Computed values

InGaAl2Sb4 in P3m1 by PET-MAD-S 1.6 (machine-learned potential) → softest optical mode frequency at q = 0 (negative if unstable) 33.51 cm⁻¹
LiZn2 in P6/mmm by PET-OMat-S (machine-learned potential) → softest optical mode frequency at q = 0 (negative if unstable) 33.75 cm⁻¹
CdZnO2 in P-4m2, +1.5% shear strain between [110] and [001] by LDA → softest optical mode frequency at q = 0 (negative if unstable) 94.71 cm⁻¹
Sc$_{4}$IrCuAl$_{2}$ in R$\bar{3}$m by SevenNet-0 (machine-learned potential) → softest optical mode frequency at q = 0 (negative if unstable) 24.63 cm⁻¹
Sc$_{2}$SeTe$_{2}$, two-dimensional structure by PBEsol → softest optical mode frequency at q = 0 (negative if unstable) 54.09 cm⁻¹
ZnHgCl4 in P-4m2 by PET-OMat-S+D3(BJ) (machine-learned potential) → softest optical mode frequency at q = 0 (negative if unstable) -42.05 cm⁻¹
Re$_{3}$FeSi$_{4}$ in R3 by PET-OMat-S (machine-learned potential) → softest optical mode frequency at q = 0 (negative if unstable) 108.5 cm⁻¹
Pd$_{2}$Ni$_{2}$GeSi in P$\bar{6}$ by SevenNet-l3i5 (machine-learned potential) → softest optical mode frequency at q = 0 (negative if unstable) 39.50 cm⁻¹
Cd$_{2}$SSe in P4/mmm, -0.8% strain applied along the [001] axis by PBEsol → softest optical mode frequency at q = 0 (negative if unstable) 34.98 cm⁻¹
ScGaAl$_{2}$N$_{4}$ in P3m1 by PET-OMat-S (machine-learned potential) → softest optical mode frequency at q = 0 (negative if unstable) 106.6 cm⁻¹
ZrSiC$_{2}$ in P3m1, biaxially strained by -0.8% in the (0001) plane by PBEsol → softest optical mode frequency at q = 0 (negative if unstable) -42.98 cm⁻¹
InGaS$_{2}$ in P$\bar{3}$m1, biaxially strained by -1.5% in the (0001) plane by PBE+D3(BJ) → softest optical mode frequency at q = 0 (negative if unstable) 22.75 cm⁻¹, average ε$_{∞}$ 6.793, isotropically averaged refractive index n(λ → ∞) 2.606